Relaxed structures from a DFT study of these cases:
- an O vacancy with added 2 H near the interface of monoclinic HfO2(001) on amorphous SiO2
- an O vacancy near the interface of monoclinic HfO2(001) on amorphous SiO2

They can include metastable forms and reference structures, such as a clean host or a free molecule. Learned potentials proposed many of the starting structures, and made any amorphous part.

A periodic cell (H2Hf50O177Si39, charge -1, net moment 1 μB), relaxed in HSE06:
268
Lattice="11.4649 0 0 0.1224 11.5557 0 0 0 26.6217" pbc="T T T"
O 10.503 1.824 0.107
O 0.528 4.078 0.055
O 2.872 8.644 0.092
O 7.937 8.835 0.107
O 3.458 11.324 0.094
O 1.168 6.735 0.205
O 6.161 4.157 0.312
O 2.78 2.297 0.516
O 9.634 5.295 0.52
O 0.585 9.306 0.519
O 7.458 0.251 0.623
Hf 5.688 11.408 0.7
O 5.438 7.022 0.763
Hf 3.531 6.783 0.969
Hf 9.993 9.014 0.983
Hf 0.784 2.227 1.231
Hf 7.76 4.482 1.258
Hf 9.122 0.788 1.418
Hf 4.733 3.197 1.408
Hf 0.124 5.584 1.592
Hf 2.405 10.098 1.561
Hf 6.813 7.987 1.683
O 1.192 0.312 1.776
O 8.311 2.679 1.812
O 3.613 4.896 1.756
O 5.853 9.73 1.888
O 10.62 7.348 1.999
O 5.47 1.44 2.364
O 10.125 10.685 2.395
O 0.907 3.771 2.545
O 7.738 6.163 2.46
O 3.28 8.354 2.56
O 10.817 1.74 2.733
O 8.61 8.664 2.719
O 6.301 4.009 2.826
O 1.681 6.268 2.808
O 3.857 10.96 2.786
O 3.555 2.854 3.241
O 10.324 5.112 3.225
O 8.143 0.553 3.289
O 1.251 9.739 3.277
O 5.885 7.578 3.49
Hf 0.208 -0.001 3.662
Hf 7.139 2.284 3.703
Hf 2.613 4.614 3.706
Hf 9.485 6.965 3.718
Hf 4.831 9.345 3.756
Hf 3.965 1.048 4.049
Hf 1.759 7.925 4.137
Hf 8.655 10.292 4.113
Hf 10.854 3.345 4.166
Hf 6.311 5.683 4.186
O 1.93 0.798 4.397
O 8.85 3.038 4.497
O 4.316 5.389 4.468
O 6.645 10.022 4.463
O 11.215 7.558 4.556
O 5.86 1.313 5.038
O 10.54 10.549 5.042
O 1.305 3.629 5.103
O 8.213 5.926 5.111
O 3.63 8.252 5.14
O 11.142 1.458 5.323
O 6.601 3.772 5.382
O 2.059 6.066 5.399
O 8.946 8.381 5.371
O 4.375 10.718 5.354
O 3.591 2.012 5.925
O 1.353 8.934 5.93
O 8.272 11.276 5.932
O 10.494 4.363 5.956
O 5.948 6.582 6.046
Hf 1.581 1.723 6.295
Hf 6.273 10.943 6.32
Hf 8.476 4.042 6.352
Hf 3.916 6.346 6.377
Hf 10.84 8.61 6.354
Hf 9.899 0.406 6.721
Hf 5.316 2.741 6.736
Hf 3.09 9.654 6.747
Hf 0.772 5.049 6.803
Hf 7.685 7.345 6.805
O 2.073 11.412 6.995
O 8.94 2.209 7.112
O 4.352 4.516 7.124
O 6.703 9.116 7.114
O 11.296 6.837 7.219
O 10.865 10.263 7.641
O 6.2 1.026 7.664
O 1.654 3.331 7.716
O 3.98 7.958 7.719
O 8.565 5.639 7.755
O 0.078 1.284 7.921
O 4.768 10.505 7.948
O 7.017 3.611 7.982
O 2.444 5.897 8.022
O 9.341 8.18 8.04
O 8.82 0.063 8.532
O 2.029 9.32 8.527
O 4.331 2.441 8.569
O 11.158 4.691 8.606
O 6.68 7.03 8.667
Hf 7.897 1.855 8.907
Hf 1.065 11.112 8.883
Hf 3.326 4.191 8.989
Hf 5.615 8.776 8.971
Hf 10.222 6.484 9.062
Hf 4.679 0.578 9.316
Hf 0.178 2.864 9.384
Hf 7.092 5.194 9.434
Hf 9.335 9.812 9.387
O 2.661 0.406 9.519
Hf 2.493 7.541 9.452
O 9.625 2.456 9.83
O 5.1 4.875 9.842
O 7.33 9.531 9.766
O 0.506 7.082 9.9
O 4.443 7.582 10.229
O 11.226 10.09 10.191
O 6.597 0.814 10.264
O 2.04 3.15 10.315
O 8.966 5.346 10.375
O 0.39 1.004 10.508
O 7.334 3.278 10.519
O 2.807 5.573 10.625
O 5.017 10.184 10.576
O 9.661 7.884 10.74
O 4.342 1.573 11.114
O 2.113 8.742 11.1
O 11.261 3.861 11.242
O 8.963 10.887 11.182
Hf 2.317 1.122 11.525
O 6.732 6.131 11.487
Hf 9.229 3.609 11.561
Hf 4.705 5.999 11.57
Hf 7.004 10.43 11.635
H 1.922 10.851 11.552
Hf 0.109 8.194 11.691
Hf 6.134 2.197 11.795
Hf 10.791 11.473 11.824
Hf 1.58 4.538 12.042
Hf 3.545 9.893 12.014
Hf 8.397 7.026 12.393
O 7.521 8.763 12.44
O 5.044 3.877 12.457
O 1.431 6.84 12.589
O 11.095 9.787 12.726
O 9.654 1.599 12.768
O 3.968 7.833 12.849
H 3.095 0.017 12.915
O 7.205 0.64 12.893
O 2.587 2.894 12.875
O 7.65 3.041 13.023
O 9.342 4.929 13.07
O 5.356 10.588 13.104
O 0.694 0.689 13.179
O 3.348 5.455 13.226
O 10.467 7.049 13.185
Si 4.041 3.163 13.531
Si 2.764 6.951 13.493
Si 8.274 1.67 13.618
O 0.464 4.732 13.649
O 4.871 1.687 13.667
Si 10.587 5.551 13.917
O 1.736 9.902 14.224
Si 5.049 0.135 14.273
O 8.05 6.893 14.382
Si 0.855 11.322 14.478
O 3.957 3.624 15.041
O 2.404 7.457 15.001
O 10.821 10.998 15.053
O 8.248 1.681 15.25
O 3.965 11.191 15.187
O 6.199 0.245 15.393
O 10.402 5.352 15.525
Si 1.706 8.828 15.476
O 9.024 9.055 15.545
O 1.496 0.416 15.773
Si 8.239 7.635 15.773
O 0.158 8.646 15.872
Si 10.41 9.729 15.979
Si 6.944 1.404 16.215
O 6.047 2.755 16.419
O 6.799 7.891 16.441
Si 2.897 11.163 16.365
Si 4.659 3.608 16.473
O 2.495 9.61 16.665
O 4.837 5.166 16.841
O 9.023 6.851 16.988
Si 10.253 5.813 17.057
O 3.579 2.951 17.471
O 10.293 10.24 17.495
O 0.143 6.548 17.556
O 3.344 0.312 17.687
O 7.253 0.806 17.687
O 4.591 7.728 17.663
Si 6.098 8.341 17.8
Si 4.209 6.172 17.944
O 6.331 9.928 17.896
O 2.624 6.01 18.1
O 10.025 4.649 18.208
Si 3.09 1.744 18.401
O 1.521 1.848 18.731
Si 7.067 11.119 18.704
Si 1.198 6.359 18.752
Si 10.105 10.588 19.042
O 6.652 7.72 19.208
O 4.934 5.716 19.312
O 8.51 10.718 19.344
O 10.796 0.388 19.36
O 1.313 7.705 19.62
O 4.004 1.8 19.716
Si 10.708 4.375 19.683
O 0.66 5.163 19.701
Si 0.395 1.495 19.841
O 10.77 9.418 19.948
O 5.991 11.453 19.86
O 10.988 2.831 20.034
Si 6.13 6.466 20.081
O 7.362 5.468 20.325
O 1.854 10.103 20.447
Si 0.745 8.913 20.497
Si 4.841 0.825 20.683
O 9.786 4.894 20.911
O 1.188 0.981 21.179
O 3.695 0.002 21.522
O 5.844 1.733 21.547
Si 8.322 5.035 21.548
O 5.478 6.856 21.521
Si 2.217 11.229 21.567
O 5.233 4.218 21.999
O 0.576 8.471 22.05
O 7.756 3.615 22.151
Si 6.256 3.026 22.395
Si 5.037 5.719 22.587
O 8.288 6.213 22.681
O 1.736 10.604 23.005
O 3.542 5.838 23.117
Si 0.761 9.334 23.404
O 6.072 2.503 23.924
O 6.006 5.843 23.871
O 10.786 9.82 23.927
Si 7.396 6.622 23.991
O 10.14 0.694 24.333
O 7.11 8.181 24.252
O 11.242 2.975 24.421
O 1.704 4.674 24.36
O 8.29 10.405 24.49
O 3.543 1.436 24.596
Si 3.21 5.179 24.571
O 1.338 8.417 24.599
O 10.71 5.49 24.758
Si 9.816 10.757 24.798
Si 4.813 2.442 24.916
O 4.136 3.895 24.929
Si 0.331 4.351 25.071
Si 11.102 1.602 25.213
O 8.155 6.037 25.294
Si 7.277 9.422 25.301
O 1.14 1.066 25.666
O 3.434 6.22 25.72
O 5.95 10.211 25.716
Si 9.691 6.213 25.777
Si 2.773 1.095 25.987
O 10.146 7.719 26.003
Si 1.375 8.217 26.199
O 5.213 1.837 26.381
O 9.98 10.749 26.41

A periodic cell (H2Hf50O177Si39, charge -2), relaxed in HSE06:
268
Lattice="11.4649 0 0 0.1224 11.5557 0 0 0 26.6217" pbc="T T T"
O 10.514 1.8 0.101
O 0.524 4.062 0.057
O 2.877 8.635 0.087
O 7.942 8.82 0.102
O 3.47 11.311 0.092
O 1.182 6.717 0.21
O 6.172 4.152 0.3
O 2.782 2.285 0.506
O 9.632 5.284 0.509
O 0.589 9.287 0.522
O 7.466 0.236 0.617
O 5.451 7.017 0.747
Hf 5.693 11.399 0.716
Hf 3.547 6.777 0.968
Hf 9.997 9 0.987
Hf 0.79 2.21 1.235
Hf 7.766 4.471 1.257
Hf 9.127 0.776 1.422
Hf 4.744 3.192 1.407
Hf 0.134 5.57 1.601
Hf 2.412 10.083 1.569
O 3.621 4.892 1.745
Hf 6.82 7.973 1.69
O 1.199 0.293 1.767
O 8.32 2.667 1.803
O 5.865 9.719 1.886
O 10.628 7.334 1.994
O 5.475 1.427 2.345
O 10.132 10.669 2.387
O 0.918 3.755 2.542
O 7.742 6.15 2.452
O 3.288 8.334 2.557
O 10.824 1.726 2.726
O 8.619 8.648 2.716
O 6.303 3.995 2.813
O 1.681 6.251 2.825
O 3.869 10.943 2.777
O 3.568 2.85 3.225
O 10.33 5.1 3.216
O 8.152 0.544 3.283
O 1.267 9.727 3.288
O 5.89 7.566 3.486
Hf 7.15 2.28 3.705
Hf 2.626 4.603 3.716
Hf 9.498 6.954 3.722
Hf 0.337 11.545 3.67
Hf 4.842 9.336 3.768
Hf 3.965 1.038 4.04
Hf 8.66 10.282 4.12
Hf 10.874 3.334 4.172
Hf 6.319 5.666 4.191
Hf 1.775 7.911 4.159
O 1.932 0.799 4.374
O 8.869 3.022 4.49
O 4.325 5.382 4.467
O 6.652 10.015 4.457
O 11.227 7.545 4.562
O 5.859 1.3 5.006
O 10.554 10.539 5.039
O 1.324 3.624 5.093
O 8.223 5.926 5.093
O 3.644 8.252 5.144
O 11.151 1.455 5.314
O 6.623 3.762 5.36
O 2.082 6.063 5.42
O 8.963 8.379 5.367
O 4.377 10.716 5.353
O 3.592 1.989 5.898
O 10.516 4.366 5.944
O 8.284 11.264 5.916
O 5.96 6.575 6.042
O 1.369 8.901 5.959
Hf 1.592 1.705 6.307
Hf 8.493 4.026 6.347
Hf 6.276 10.967 6.33
Hf 3.931 6.328 6.408
Hf 10.854 8.606 6.365
Hf 9.893 0.415 6.727
Hf 5.32 2.706 6.734
Hf 0.798 5.04 6.817
Hf 7.698 7.349 6.794
Hf 3.108 9.659 6.766
O 2.018 11.369 6.949
O 8.954 2.21 7.119
O 4.352 4.495 7.109
O 6.72 9.132 7.105
O 11.338 6.849 7.242
O 6.314 1.043 7.59
O 10.863 10.26 7.646
O 1.646 3.316 7.693
O 8.588 5.648 7.715
O 3.988 7.954 7.723
O 0.045 1.278 7.904
O 7.04 3.615 7.954
O 9.361 8.176 8.049
O 4.762 10.534 7.955
O 2.477 5.872 8.079
O 8.81 0.061 8.537
O 4.361 2.396 8.501
O 11.158 4.7 8.583
O 6.704 7.043 8.635
O 2.09 9.356 8.602
Hf 7.826 1.839 8.913
Hf 1.04 11.123 8.888
Hf 3.382 4.125 9.02
Hf 5.655 8.795 8.95
Hf 10.259 6.491 9.074
O 2.518 0.676 9.343
Hf 0.121 2.86 9.353
Hf 7.146 5.194 9.371
Hf 9.35 9.824 9.392
Hf 4.522 0.514 9.508
Hf 2.538 7.536 9.5
O 9.57 2.458 9.812
O 5.155 4.876 9.768
O 7.37 9.519 9.779
O 0.55 7.056 9.959
O 4.487 7.599 10.211
O 11.231 10.103 10.199
O 6.493 0.85 10.34
O 1.94 3.221 10.282
O 9.006 5.322 10.295
O 0.33 1.044 10.516
O 7.298 3.314 10.514
O 5.094 10.131 10.548
O 2.897 5.543 10.723
O 9.707 7.877 10.78
O 4.241 2.009 10.961
O 11.187 3.865 11.207
O 2.18 8.715 11.2
O 8.961 10.919 11.182
Hf 2.321 1.219 11.432
O 6.833 6.185 11.408
H 1.907 10.933 11.37
Hf 9.175 3.614 11.538
Hf 4.831 6.025 11.506
Hf 7.009 10.472 11.639
Hf 6.016 2.302 11.831
Hf 0.175 8.172 11.753
Hf 10.786 11.492 11.836
Hf 3.557 10.104 11.924
Hf 1.479 4.538 12.012
Hf 8.427 7.092 12.399
O 7.524 8.819 12.486
O 5.007 4.09 12.562
O 1.485 6.736 12.639
O 11.109 9.783 12.718
O 9.618 1.627 12.762
O 2.513 2.909 12.815
H 3.029 0.147 12.851
O 7.169 0.664 12.908
O 4.126 7.323 12.947
O 7.617 3.079 13.022
O 9.252 5.019 13.008
O 5.293 10.676 13.074
O 0.665 0.696 13.183
O 10.505 7.064 13.236
O 4.848 1.801 13.544
Si 8.234 1.7 13.606
Si 3.825 3.528 13.573
O 0.319 4.642 13.616
O 3.034 5.111 13.618
Si 2.787 6.726 13.604
Si 10.511 5.535 13.909
Si 5.009 0.301 14.197
O 1.748 9.934 14.212
O 8.079 6.923 14.4
Si 0.832 11.33 14.478
O 2.444 7.472 15.017
O 10.796 10.979 15.039
O 3.884 11.398 15.088
O 8.222 1.712 15.245
O 3.868 3.356 15.163
O 6.116 0.338 15.381
O 10.328 5.31 15.521
Si 1.779 8.867 15.463
O 9.076 9.027 15.633
O 1.416 0.411 15.816
Si 8.256 7.625 15.807
O 0.245 8.692 15.932
Si 10.458 9.733 16.015
Si 6.92 1.442 16.212
Si 2.903 11.248 16.321
O 6.073 2.813 16.498
Si 4.645 3.595 16.52
O 6.807 7.891 16.451
O 2.619 9.664 16.611
O 4.772 5.198 16.727
O 8.997 6.804 17.03
Si 10.226 5.764 17.056
O 0.129 6.5 17.524
O 10.354 10.28 17.523
O 3.371 0.394 17.641
O 7.244 0.801 17.67
O 3.638 3.049 17.656
O 4.585 7.735 17.653
Si 6.091 8.344 17.798
Si 4.201 6.173 17.888
O 6.324 9.929 17.895
O 2.619 6.028 18.095
O 10.029 4.602 18.22
Si 3.104 1.768 18.449
Si 1.182 6.358 18.727
Si 7.067 11.122 18.69
O 1.526 1.845 18.759
Si 10.114 10.607 19.064
O 4.969 5.671 19.22
O 6.637 7.717 19.208
O 8.513 10.725 19.331
O 10.793 0.404 19.422
O 1.273 7.715 19.582
Si 10.718 4.366 19.696
O 0.66 5.172 19.699
O 3.973 1.744 19.794
Si 0.416 1.494 19.883
O 6.002 11.438 19.865
Si 6.12 6.435 20.041
O 10.757 9.433 19.982
O 11.022 2.837 20.093
O 7.357 5.451 20.309
Si 0.736 8.907 20.498
O 1.858 10.088 20.456
Si 4.854 0.778 20.721
O 9.784 4.896 20.91
O 1.226 0.965 21.207
Si 8.316 5.033 21.538
O 5.43 6.808 21.468
O 5.861 1.693 21.576
Si 2.236 11.198 21.587
O 3.846 11.489 21.564
O 5.227 4.183 21.99
O 0.587 8.441 22.046
O 7.755 3.611 22.146
Si 6.262 3.006 22.4
Si 5.024 5.689 22.564
O 8.28 6.22 22.659
O 1.743 10.569 23.017
O 3.535 5.81 23.107
Si 0.761 9.302 23.407
O 6.005 5.839 23.836
O 6.085 2.503 23.934
O 10.783 9.794 23.911
Si 7.393 6.62 23.977
O 7.101 8.175 24.248
O 10.153 0.671 24.324
O 11.248 2.956 24.421
O 1.707 4.657 24.367
O 8.294 10.389 24.484
O 3.555 1.426 24.593
Si 3.212 5.168 24.572
O 1.332 8.387 24.603
O 10.713 5.472 24.752
Si 9.822 10.736 24.792
Si 4.821 2.434 24.922
O 4.143 3.887 24.926
Si 0.332 4.332 25.075
Si 11.114 1.578 25.21
O 8.161 6.027 25.269
Si 7.277 9.414 25.304
O 1.152 1.039 25.648
O 3.443 6.22 25.708
O 5.954 10.207 25.714
Si 9.693 6.201 25.769
Si 2.781 1.079 25.984
O 10.152 7.705 25.996
Si 1.38 8.199 26.206
O 5.221 1.831 26.382
O 9.991 10.726 26.4

A periodic cell (H2Hf50O177Si39, charge +1, net moment 1 μB), relaxed in HSE06:
268
Lattice="11.4649 0 0 0.1224 11.5557 0 0 0 26.6217" pbc="T T T"
O 10.523 1.852 0.116
O 0.534 4.099 0.067
O 2.928 8.653 0.118
O 7.977 8.832 0.078
O 3.487 11.35 0.083
O 1.213 6.757 0.241
O 6.235 4.155 0.296
O 2.838 2.329 0.501
O 9.664 5.352 0.487
O 0.64 9.342 0.527
O 7.507 0.294 0.606
Hf 5.748 11.428 0.624
O 5.493 7.034 0.791
Hf 3.582 6.802 1.002
Hf 10.045 9.044 0.967
Hf 0.828 2.269 1.214
Hf 7.819 4.525 1.248
Hf 4.785 3.209 1.345
Hf 9.17 0.82 1.406
Hf 0.169 5.616 1.582
Hf 2.467 10.138 1.555
Hf 6.87 8.03 1.664
O 1.251 0.354 1.776
O 8.38 2.73 1.831
O 3.693 4.913 1.777
O 5.907 9.775 1.876
O 10.684 7.39 2.01
O 5.532 1.496 2.337
O 10.185 10.735 2.408
O 0.969 3.819 2.542
O 7.806 6.215 2.461
O 3.35 8.409 2.591
O 10.88 1.794 2.731
O 8.671 8.717 2.715
O 6.37 4.069 2.821
O 1.758 6.313 2.804
O 3.912 11.009 2.788
O 3.608 2.887 3.216
O 10.368 5.155 3.221
O 8.197 0.604 3.282
O 1.305 9.783 3.272
O 5.964 7.641 3.5
Hf 0.278 0.049 3.64
Hf 7.219 2.35 3.677
Hf 2.705 4.656 3.675
Hf 9.56 7.021 3.705
Hf 4.915 9.408 3.739
Hf 4.044 1.103 4.015
Hf 10.928 3.399 4.146
Hf 1.842 7.982 4.124
Hf 8.736 10.353 4.092
Hf 6.392 5.74 4.159
O 2.007 0.845 4.4
O 8.93 3.07 4.538
O 4.393 5.46 4.467
O 6.729 10.096 4.462
O 11.299 7.604 4.574
O 5.937 1.375 5.036
O 10.616 10.606 5.049
O 1.375 3.698 5.092
O 8.289 5.99 5.113
O 3.722 8.313 5.164
O 11.222 1.521 5.307
O 4.456 10.782 5.349
O 6.684 3.84 5.373
O 2.143 6.148 5.4
O 9.033 8.451 5.373
O 3.675 2.11 5.898
O 10.577 4.47 5.943
O 1.451 9.046 5.914
O 8.36 11.38 5.926
O 6.038 6.662 6.043
Hf 1.674 1.812 6.238
Hf 8.566 4.12 6.346
Hf 4.014 6.445 6.343
Hf 10.938 8.717 6.323
Hf 6.367 11.053 6.284
Hf 9.982 0.491 6.704
Hf 5.414 2.814 6.706
Hf 0.841 5.168 6.75
Hf 3.196 9.729 6.732
Hf 7.777 7.426 6.768
O 2.226 11.52 7.028
O 4.423 4.599 7.102
O 6.816 9.213 7.099
O 9.115 2.328 7.191
O 11.433 6.976 7.257
O 10.984 10.362 7.64
O 6.323 1.137 7.679
O 1.708 3.455 7.699
O 8.677 5.755 7.745
O 4.093 8.039 7.766
O 0.174 1.392 7.875
O 7.065 3.703 7.942
O 4.892 10.606 7.925
O 2.531 6.025 8.02
O 9.449 8.286 8.064
O 2.1 9.371 8.524
O 8.965 0.185 8.556
O 4.369 2.516 8.551
O 11.246 4.846 8.592
O 6.753 7.127 8.653
Hf 1.18 11.197 8.831
Hf 3.436 4.312 8.913
Hf 5.781 8.899 8.908
Hf 8.084 2.011 8.968
Hf 10.345 6.645 9.059
Hf 4.862 0.683 9.272
Hf 0.244 2.99 9.262
Hf 7.243 5.271 9.335
Hf 2.581 7.626 9.424
Hf 9.475 9.928 9.391
O 2.862 0.289 9.654
O 5.204 5.045 9.776
O 7.481 9.612 9.755
O 0.615 7.228 10.018
O 2.091 3.259 10.234
O 11.336 10.31 10.225
O 6.722 0.958 10.293
O 0.636 1.13 10.315
O 9.036 5.636 10.39
O 4.479 7.888 10.393
O 9.661 2.019 10.493
O 7.373 3.488 10.548
O 5.235 10.322 10.519
O 2.933 5.673 10.58
O 9.832 8.103 10.854
O 4.456 1.658 11.089
O 11.303 3.997 11.11
O 2.178 8.956 11.159
O 9.043 10.957 11.195
Hf 2.445 1.418 11.347
Hf 9.274 3.864 11.449
Hf 4.874 6.01 11.534
O 6.825 6.296 11.521
Hf 10.598 0.439 11.61
Hf 7.13 10.55 11.616
Hf 6.284 2.286 11.839
Hf 0.257 8.353 11.773
Hf 1.6 4.679 11.932
Hf 3.946 9.514 11.852
H 2.907 11.157 12.138
O 5.266 4.054 12.438
Hf 8.473 7.18 12.439
O 1.605 6.837 12.533
O 7.496 8.878 12.482
O 0.84 1.263 12.678
O 2.731 3.082 12.698
O 11.249 10.283 12.688
O 8.034 2.905 12.934
O 7.167 0.648 12.967
O 9.405 5.113 13.033
O 4.076 7.767 12.97
O 5.198 10.72 13.081
O 3.472 5.367 13.206
O 10.61 7.206 13.258
O 9.788 1.038 13.416
Si 4.105 3.493 13.479
H 0.851 1.401 13.628
O 4.965 1.94 13.556
O 0.506 4.803 13.561
Si 2.863 6.839 13.555
Si 8.323 1.53 13.78
Si 10.664 5.656 13.925
Si 4.852 0.379 14.145
O 1.229 9.053 14.082
Si 0.158 10.316 14.241
O 8.087 6.973 14.408
O 3.303 0.295 14.589
O 3.901 3.674 15.038
O 2.527 7.132 15.111
O 10.326 9.954 15.091
O 0.986 11.431 15.084
O 7.922 1.68 15.346
O 5.734 0.316 15.482
O 10.543 5.414 15.525
Si 1.784 8.502 15.534
Si 2.481 11.258 15.74
Si 8.074 7.137 15.996
O 2.773 9.679 16.014
Si 6.628 1.396 16.308
O 6.629 7.623 16.494
O 9.184 8.203 16.527
O 0.474 8.425 16.451
Si 10.454 9.14 16.488
O 5.785 2.757 16.603
Si 4.409 3.622 16.558
O 8.478 5.825 16.895
O 4.558 5.166 16.969
O 2.562 0.458 17.108
Si 10.034 5.414 17.076
O 3.225 2.972 17.437
O 4.328 7.752 17.591
O 7.017 0.723 17.716
O 10.462 10.174 17.696
O 11.028 6.463 17.83
Si 5.872 8.271 17.752
O 6.191 9.849 17.76
O 2.252 6.121 17.967
Si 3.862 6.232 17.971
O 10.116 4.127 18.092
Si 2.716 1.644 18.188
Si 6.922 10.976 18.673
O 1.261 1.818 18.831
Si 0.865 6.315 18.789
O 6.363 7.734 19.202
Si 9.994 10.521 19.199
O 3.833 1.267 19.261
O 8.38 10.567 19.25
O 4.498 5.878 19.412
O 10.574 0.359 19.568
Si 10.611 4.191 19.673
O 0.541 5.027 19.71
O 1.038 7.645 19.659
O 5.927 11.237 19.916
Si 0.23 1.423 20.016
Si 5.832 6.497 20.087
O 7.042 5.448 20.209
O 10.578 9.385 20.19
O 10.871 2.757 20.338
Si 4.683 0.683 20.497
O 1.711 10.021 20.48
O 9.525 4.9 20.631
Si 0.586 8.846 20.605
O 5.523 1.866 21.19
O 1.097 0.889 21.281
Si 8.099 5.004 21.352
O 3.723 11.505 21.473
O 5.357 6.916 21.577
Si 2.144 11.139 21.589
O 7.573 3.557 21.924
O 5.085 4.278 22.001
O 0.536 8.371 22.147
Si 6.062 3.003 22.186
O 8.167 6.152 22.52
Si 4.969 5.764 22.642
O 1.757 10.514 23.045
O 3.498 5.904 23.22
Si 0.774 9.269 23.464
O 5.955 2.351 23.678
O 5.995 5.86 23.885
Si 7.41 6.607 23.897
O 10.824 9.795 24.005
O 7.169 8.175 24.191
O 10.177 0.694 24.332
O 11.19 3.01 24.435
O 1.774 4.539 24.41
O 8.326 10.415 24.485
O 3.51 1.433 24.563
Si 3.243 5.134 24.625
O 1.387 8.364 24.639
Si 4.822 2.391 24.813
O 10.827 5.564 24.75
Si 9.846 10.768 24.812
O 4.238 3.881 24.908
Si 0.357 4.354 25.073
Si 11.106 1.629 25.215
O 8.252 6.042 25.16
Si 7.32 9.4 25.255
O 1.151 1.126 25.694
Si 9.746 6.253 25.729
O 5.995 10.193 25.69
O 3.454 6.135 25.812
Si 2.789 1.119 25.976
O 10.194 7.755 26.009
Si 1.427 8.23 26.232
O 5.271 1.823 26.287
O 10.003 10.784 26.431
